Computed values

1. gallium mononitride (GaN), As-for-N substitution complexed with a Mn-for-Ga substitution (As(N)–Mn(Ga)), charge +2, spin 1, about C3v symmetry, nucleus: Mn with 3 N at 1.80 to 1.81 Å and 1 As at 2.23 Å, part of the defect and with the most spin: r2SCAN on HSE06 geometries (remark: not checked against measurements) ⁵⁵Mn NQCC (eQV_zz/h) 17.2 MHz